Relaxed structures from a DFT study of Si on Al's site in GaAl3P4 (P-43m)

They can include metastable forms and reference structures, such as a clean host or a free molecule. Learned potentials proposed many of the starting structures, and made any amorphous part.

A periodic cell (Al17Ga6P24Si, charge +1), relaxed in r2SCAN:
48
Lattice="-5.4726 -5.4726 5.4726 -5.4726 5.4726 5.4726 -5.4726 0 -10.9453" pbc="T T T"
P -6.797 1.423 -6.886
P -9.592 4.122 -6.82
Al -8.214 -2.702 -5.474
Ga -10.922 -0.007 -5.473
Ga -5.437 0.015 -5.482
Al -8.206 2.771 -5.472
P -9.622 -4.051 -4.061
P -12.268 -1.414 -4.056
P -6.828 -1.352 -4.126
P -9.567 1.373 -4.116
Al -8.212 -0.007 -2.765
Si -10.947 -2.735 -2.736
Al -13.682 -0.007 -2.708
Al -2.737 -0.002 -2.736
Al -10.946 2.737 -2.736
Al -5.486 2.734 -2.716
P -9.626 -1.413 -1.418
P -4.101 -1.374 -1.375
P -6.861 1.346 -1.368
P -12.326 1.373 -1.357
P -9.575 4.095 -1.368
Al -8.213 -2.763 -0.01
Ga -10.972 -0.006 0
Ga -5.475 -0.011 -0.007
Ga -0.038 0.014 0.01
Al -8.206 2.727 0.005
P -6.853 -1.377 1.349
P -9.582 -4.092 1.38
P -12.329 -1.352 1.387
P -9.573 1.343 1.354
P -4.123 1.374 1.372
P -6.846 4.097 1.376
Al -5.463 -2.738 2.714
Al -8.21 -0.018 2.735
Al -2.732 0.016 2.704
Al -10.933 2.734 2.717
Al -13.691 0.015 2.77
Al -5.487 2.733 2.758
P -6.837 -4.091 4.094
P -9.569 -1.377 4.122
P -4.093 -1.354 4.086
P -6.85 1.343 4.121
P -12.299 1.373 4.099
Al -8.209 -2.763 5.481
Ga -10.946 -0.011 5.479
Al -8.215 2.728 5.469
P -9.56 1.346 6.841
P -6.846 4.096 6.844

A periodic cell (Al17Ga6P24Si, charge -1), relaxed in r2SCAN with forces of up to 0.13 eV/Å left:
48
Lattice="-5.4726 -5.4726 5.4726 -5.4726 5.4726 5.4726 -5.4726 0 -10.9453" pbc="T T T"
P -6.827 1.371 -6.79
Al -8.232 -2.693 -5.462
Ga -10.875 0.022 -5.484
Al -8.182 2.773 -5.45
Ga -5.439 0.002 -5.435
P -9.622 -4.105 -4.117
P -12.288 -1.323 -4.114
P -6.85 -1.348 -4.085
P -9.538 1.384 -4.096
Si -11.669 -3.4 -3.39
Al -5.48 -2.734 -2.735
Al -13.658 0.015 -2.713
Al -8.245 -0.027 -2.665
Al -2.74 0.016 -2.732
Al -10.956 2.717 -2.732
P -9.636 -1.414 -1.417
P -4.105 -1.368 -1.366
P -6.85 1.382 -1.362
P -9.579 4.102 -1.36
P -6.844 -4.083 -1.345
P -12.326 1.383 -1.325
Al -8.252 -2.666 -0.028
Ga -10.877 -0.023 -0.023
Ga -5.502 -0.008 -0.003
Al -8.204 2.741 0.016
P -9.569 -4.076 1.388
P -6.851 -1.369 1.38
P -12.318 -1.315 1.395
P -9.564 1.379 1.389
P -4.154 1.364 1.354
P -6.847 4.118 1.377
Al -10.958 -2.713 2.75
Al -5.467 -2.733 2.735
Al -2.676 0.076 2.668
Al -5.487 2.722 2.725
Al -13.699 0.036 2.769
Al -8.213 -0.009 2.756
P -6.818 -4.114 4.089
P -9.557 -1.395 4.127
P -4.073 -1.346 4.056
P -6.835 1.36 4.116
P -4.074 4.061 4.065
Ga -5.454 5.424 5.426
Al -8.157 -2.789 5.534
Ga -10.934 -0.007 5.466
Al -8.208 2.724 5.477
P -6.826 4.078 6.828
P -9.568 1.361 6.852

A periodic cell (Al35Ga12P48Si, charge +1), relaxed in r2SCAN:
96
Lattice="5.4726 10.9453 5.4726 5.4726 5.4726 -10.9453 -5.4726 10.9453 -5.4726" pbc="T T T"
P 1.326 17.839 -15.002
Al 2.734 16.423 -13.647
P 4.105 12.309 -12.309
P 1.369 15.041 -12.313
P 4.086 23.249 -12.317
Ga -0.004 10.95 -10.944
Al 2.744 13.68 -10.935
Ga 0.033 16.425 -10.946
Al 2.736 19.129 -10.945
P 1.379 12.306 -9.57
P -1.363 15.065 -9.595
P 4.104 15.056 -9.577
P 1.372 17.792 -9.565
P 4.092 20.523 -9.59
P 4.151 9.538 -9.53
Si 5.473 8.212 -8.207
Al 2.738 10.948 -8.179
Al 0.001 13.689 -8.204
Al 5.474 13.696 -8.208
Al 2.743 16.417 -8.199
Al 0.004 19.16 -8.197
Al 5.473 19.156 -8.209
Al 2.736 21.887 -8.209
Al 5.472 24.618 -8.209
P 4.146 6.895 -6.888
P 6.794 9.535 -6.888
P 1.358 9.585 -6.841
P -1.391 12.325 -6.832
P 4.102 12.33 -6.844
P 1.368 15.055 -6.838
P 6.842 15.057 -6.84
P 4.098 17.801 -6.84
P 1.371 20.528 -6.839
P 6.852 20.526 -6.828
P 4.098 23.264 -6.844
Al 2.737 2.742 -5.477
Ga -0.001 5.479 -5.48
Al -2.741 8.215 -5.468
Al 2.738 8.247 -5.472
Ga -0.006 10.959 -5.465
Ga 5.445 10.952 -5.473
Al -2.737 13.72 -5.47
Al 2.735 13.693 -5.465
Al 8.201 13.678 -5.48
Ga 0.004 16.432 -5.472
Ga 5.466 16.423 -5.479
Ga 10.911 16.428 -5.469
Al 8.208 19.132 -5.47
Al 2.732 19.161 -5.464
P 1.381 6.851 -4.121
P -1.387 9.596 -4.099
P 4.108 9.582 -4.096
P 1.372 12.32 -4.103
P 6.844 12.303 -4.115
P 9.575 15.042 -4.106
P -1.359 15.054 -4.102
P 4.108 15.058 -4.103
P 1.369 17.796 -4.092
P 6.832 17.797 -4.102
P 4.1 20.533 -4.101
Al 8.212 16.426 -2.769
Al -2.736 5.472 -2.737
Al 2.744 5.483 -2.744
Al 0.004 8.218 -2.737
Al 2.739 10.957 -2.73
Al 0.013 13.688 -2.733
Al 5.482 13.689 -2.744
Al 2.737 16.421 -2.734
Al -0.01 19.16 -2.729
Al 5.46 19.162 -2.735
Al 2.726 21.893 -2.733
P 1.369 4.112 -1.379
P 4.1 6.848 -1.371
P 1.372 9.583 -1.369
P -1.362 12.323 -1.371
P 4.112 12.326 -1.372
P 1.371 15.057 -1.365
P 6.861 15.071 -1.378
P 4.098 17.797 -1.368
P 1.357 20.54 -1.348
Ga 0.029 5.481 0
Al 2.743 8.22 -0.001
Ga 0.006 10.947 0.005
Ga 5.474 10.952 0.001
Al 2.742 13.688 -0.003
Ga -0.001 16.42 -0.001
P 1.371 6.855 1.372
P 4.104 9.585 1.37
P 1.372 12.325 1.367
P 6.845 12.323 1.369
P 4.105 15.06 1.365
P 1.371 17.789 1.369
Al 2.735 5.472 2.708
Al 2.73 10.947 2.73
Al 5.473 13.689 2.724
P 4.1 12.326 4.092

A periodic cell (Al17Ga6P24Si, charge +1), relaxed in HSE06:
48
Lattice="-5.4726 -5.4726 5.4726 -5.4726 5.4726 5.4726 -5.4726 0 -10.9453" pbc="T T T"
P -6.797 1.423 -6.886
P -9.592 4.122 -6.82
Al -8.214 -2.702 -5.474
Ga -10.922 -0.007 -5.473
Ga -5.437 0.015 -5.482
Al -8.206 2.771 -5.472
P -9.622 -4.051 -4.061
P -12.268 -1.414 -4.056
P -6.828 -1.352 -4.126
P -9.567 1.373 -4.116
Al -8.212 -0.007 -2.765
Si -10.947 -2.735 -2.736
Al -13.682 -0.007 -2.708
Al -2.737 -0.002 -2.736
Al -10.946 2.737 -2.736
Al -5.486 2.734 -2.716
P -9.626 -1.413 -1.418
P -4.101 -1.374 -1.375
P -6.861 1.346 -1.368
P -12.326 1.373 -1.357
P -9.575 4.095 -1.368
Al -8.213 -2.763 -0.01
Ga -10.972 -0.006 0
Ga -5.475 -0.011 -0.007
Ga -0.038 0.014 0.01
Al -8.206 2.727 0.005
P -6.853 -1.377 1.349
P -9.582 -4.092 1.38
P -12.329 -1.352 1.387
P -9.573 1.343 1.354
P -4.123 1.374 1.372
P -6.846 4.097 1.376
Al -5.463 -2.738 2.714
Al -8.21 -0.018 2.735
Al -2.732 0.016 2.704
Al -10.933 2.734 2.717
Al -13.691 0.015 2.77
Al -5.487 2.733 2.758
P -6.837 -4.091 4.094
P -9.569 -1.377 4.122
P -4.093 -1.354 4.086
P -6.85 1.343 4.121
P -12.299 1.373 4.099
Al -8.209 -2.763 5.481
Ga -10.946 -0.011 5.479
Al -8.215 2.728 5.469
P -9.56 1.346 6.841
P -6.846 4.096 6.844

A periodic cell (Al17Ga6P24Si, net moment 1 μB), relaxed in HSE06:
48
Lattice="-5.4726 -5.4726 5.4726 -5.4726 5.4726 5.4726 -5.4726 0 -10.9453" pbc="T T T"
P -6.796 1.417 -6.887
Al -8.217 -2.698 -5.469
Ga -10.924 -0.02 -5.473
Ga -5.444 0.003 -5.485
Al -8.201 2.776 -5.48
P -9.621 -4.058 -4.063
P -12.275 -1.408 -4.054
P -6.828 -1.355 -4.121
P -9.566 1.372 -4.124
Al -8.217 -0.014 -2.769
Si -10.946 -2.714 -2.736
Al -13.678 -0.012 -2.703
Al -2.736 0.008 -2.738
Al -10.946 2.746 -2.739
Al -5.476 2.729 -2.712
P -9.621 -1.407 -1.414
P -4.102 -1.37 -1.378
P -12.323 1.373 -1.353
P -6.866 1.352 -1.373
P -9.571 4.092 -1.367
Al -8.212 -2.764 -0.008
Ga -10.972 -0.021 0.002
Ga -5.475 0.007 -0.009
Ga -0.032 0.004 0.011
Al -8.202 2.725 0.011
P -6.855 -1.369 1.348
P -9.583 -4.095 1.375
P -12.327 -1.363 1.392
P -9.576 1.349 1.353
P -4.119 1.372 1.379
P -6.841 4.102 1.373
Al -5.474 -2.743 2.713
Al -8.21 0 2.735
Al -2.728 0.007 2.714
Al -10.931 2.728 2.722
Al -13.694 0.005 2.759
Al -5.49 2.727 2.753
P -6.839 -4.094 4.1
P -9.563 -1.371 4.122
P -4.095 -1.362 4.084
P -6.847 1.348 4.122
P -12.306 1.372 4.096
P -4.121 4.117 4.121
Al -8.21 -2.766 5.484
Ga -10.943 0.007 5.479
Al -8.22 2.725 5.463
P -9.558 1.355 6.848
P -6.851 4.093 6.84

A periodic cell (Al17Ga6P24Si, charge -1), relaxed in HSE06:
48
Lattice="-5.4726 -5.4726 5.4726 -5.4726 5.4726 5.4726 -5.4726 0 -10.9453" pbc="T T T"
P -6.82 1.38 -6.792
Al -8.225 -2.695 -5.458
Ga -10.871 0.02 -5.486
Ga -5.437 0.004 -5.434
Al -8.181 2.773 -5.445
P -9.614 -4.099 -4.104
P -12.28 -1.325 -4.107
P -6.856 -1.339 -4.078
P -9.532 1.376 -4.089
P -12.296 4.084 -4.116
Si -11.672 -3.41 -3.401
Al -5.481 -2.729 -2.734
Al -13.654 0.014 -2.708
Al -2.745 0.019 -2.734
Al -10.957 2.712 -2.735
Al -8.259 -0.04 -2.646
P -9.67 -1.448 -1.455
P -4.106 -1.368 -1.363
P -6.851 1.383 -1.369
P -9.583 4.097 -1.364
P -6.854 -4.071 -1.344
P -12.316 1.376 -1.317
Al -8.267 -2.645 -0.043
Ga -10.859 -0.038 -0.036
Ga -5.505 -0.005 -0.002
Al -8.206 2.739 0.014
P -9.564 -4.065 1.38
P -6.852 -1.376 1.38
P -12.309 -1.311 1.39
P -9.57 1.38 1.388
P -4.152 1.367 1.357
P -6.849 4.12 1.375
Al -10.954 -2.71 2.749
Al -5.465 -2.734 2.738
Al -2.674 0.079 2.674
Al -5.49 2.724 2.727
Al -13.695 0.03 2.772
Al -8.214 -0.008 2.751
P -6.82 -4.114 4.091
P -9.555 -1.392 4.125
P -4.068 -1.353 4.059
P -6.838 1.359 4.117
P -4.073 4.06 4.067
Ga -5.447 5.434 5.432
Al -8.156 -2.784 5.535
Ga -10.938 -0.002 5.46
Al -8.208 2.724 5.481
P -9.568 1.358 6.855

A periodic cell (Al17Ga6P24Si, charge +1), relaxed in DD-RSH-CAM:
48
Lattice="-5.4726 -5.4726 5.4726 -5.4726 5.4726 5.4726 -5.4726 0 -10.9453" pbc="T T T"
P -6.803 1.428 -6.89
P -9.586 4.115 -6.826
Al -8.214 -2.701 -5.474
Ga -10.921 -0.008 -5.473
Ga -5.437 0.014 -5.482
Al -8.206 2.772 -5.472
P -9.617 -4.045 -4.056
P -6.834 -1.357 -4.12
P -9.562 1.378 -4.111
P -12.273 -1.419 -4.05
Al -8.212 -0.006 -2.765
Si -10.947 -2.735 -2.736
Al -13.682 -0.006 -2.708
Al -2.737 -0.001 -2.736
Al -10.946 2.737 -2.736
Al -5.486 2.734 -2.716
P -6.832 -4.095 -1.378
P -9.62 -1.419 -1.424
P -4.095 -1.38 -1.381
P -12.331 1.378 -1.361
P -6.866 1.351 -1.373
P -9.569 4.089 -1.374
Al -8.213 -2.763 -0.009
Ga -10.972 -0.007 -0.001
Ga -5.475 -0.012 -0.008
Ga -0.037 0.013 0.009
Al -8.206 2.727 0.005
P -9.576 -4.087 1.385
P -12.335 -1.357 1.393
P -6.858 -1.383 1.355
P -9.568 1.349 1.359
P -4.117 1.379 1.377
P -6.851 4.092 1.382
Al -5.464 -2.738 2.714
Al -8.21 -0.017 2.735
Al -2.732 0.017 2.704
Al -10.934 2.734 2.717
Al -13.691 0.016 2.77
Al -5.487 2.733 2.758
P -6.843 -4.086 4.089
P -9.562 -1.383 4.116
P -4.087 -1.36 4.08
P -6.855 1.348 4.117
Al -8.209 -2.763 5.481
Ga -10.945 -0.012 5.479
Al -8.215 2.729 5.47
P -9.555 1.351 6.846
P -6.851 4.09 6.85

A periodic cell (Al17Ga6P24Si, net moment 1 μB), relaxed in DD-RSH-CAM:
48
Lattice="-5.4726 -5.4726 5.4726 -5.4726 5.4726 5.4726 -5.4726 0 -10.9453" pbc="T T T"
P -6.802 1.422 -6.892
Al -8.217 -2.697 -5.469
Ga -10.923 -0.021 -5.474
Ga -5.443 0.002 -5.486
Al -8.201 2.777 -5.479
P -9.616 -4.053 -4.058
P -6.834 -1.36 -4.114
P -9.561 1.378 -4.118
P -12.281 -1.414 -4.048
Al -8.217 -0.012 -2.769
Si -10.946 -2.714 -2.736
Al -13.678 -0.011 -2.703
Al -2.736 0.009 -2.738
Al -10.946 2.746 -2.739
Al -5.476 2.729 -2.712
P -6.839 -4.096 -1.381
P -9.615 -1.413 -1.42
P -4.096 -1.376 -1.384
P -12.329 1.378 -1.357
P -6.872 1.358 -1.377
P -9.565 4.086 -1.373
Al -8.212 -2.764 -0.007
Ga -10.972 -0.022 0.002
Ga -5.475 0.006 -0.01
Ga -0.031 0.003 0.01
Al -8.202 2.726 0.011
P -9.578 -4.09 1.38
P -12.332 -1.368 1.398
P -6.86 -1.374 1.354
P -9.571 1.354 1.358
P -4.113 1.377 1.384
P -6.847 4.096 1.379
Al -5.474 -2.743 2.713
Al -8.21 0.001 2.735
Al -2.728 0.008 2.714
Al -10.931 2.728 2.722
Al -13.694 0.006 2.759
Al -5.49 2.727 2.753
P -6.845 -4.089 4.095
P -9.557 -1.377 4.115
P -4.089 -1.368 4.077
P -6.853 1.353 4.118
P -4.115 4.111 4.115
Al -8.21 -2.765 5.484
Ga -10.942 0.006 5.478
Al -8.22 2.726 5.463
P -6.857 4.088 6.847
P -9.552 1.36 6.853

A periodic cell (Al17Ga6P24Si, charge -1), relaxed in DD-RSH-CAM:
48
Lattice="-5.4726 -5.4726 5.4726 -5.4726 5.4726 5.4726 -5.4726 0 -10.9453" pbc="T T T"
P -6.825 1.385 -6.795
Al -8.223 -2.695 -5.457
Ga -10.871 0.018 -5.485
Ga -5.436 0.004 -5.437
Al -8.183 2.774 -5.444
P -9.606 -4.093 -4.098
P -12.285 -1.329 -4.102
P -6.857 -1.34 -4.076
P -9.529 1.377 -4.085
P -12.3 4.08 -4.112
Si -11.668 -3.41 -3.401
Al -5.481 -2.729 -2.736
Al -13.656 0.015 -2.706
Al -2.745 0.019 -2.735
Al -10.957 2.71 -2.735
Al -8.258 -0.041 -2.645
P -9.672 -1.457 -1.465
P -4.102 -1.371 -1.366
P -6.853 1.385 -1.372
P -9.58 4.094 -1.368
P -6.856 -4.068 -1.346
P -12.318 1.378 -1.319
Al -8.267 -2.643 -0.045
Ga -10.858 -0.041 -0.038
Ga -5.503 -0.004 -0.001
Al -8.206 2.739 0.014
P -9.561 -4.06 1.381
P -6.855 -1.378 1.382
P -12.312 -1.314 1.392
P -9.568 1.381 1.389
P -4.145 1.372 1.362
P -6.852 4.117 1.378
Al -10.955 -2.71 2.748
Al -5.466 -2.734 2.737
Al -8.214 -0.007 2.75
Al -2.676 0.075 2.677
Al -5.49 2.725 2.729
Al -13.693 0.031 2.773
P -6.824 -4.11 4.088
P -9.553 -1.394 4.121
P -4.065 -1.359 4.056
P -6.84 1.36 4.114
P -4.074 4.06 4.069
Ga -5.449 5.439 5.437
Al -8.158 -2.781 5.531
Ga -10.938 -0.002 5.461
Al -8.207 2.723 5.482
P -9.565 1.36 6.858
